Bi2Sb2Te3 (R-3m), (11-20) surface plane, 6.6 Å film | MS-B86bl (remark: doubtful: it includes the strain energy of another functional's geometry) | surface energy 0.30 J/m²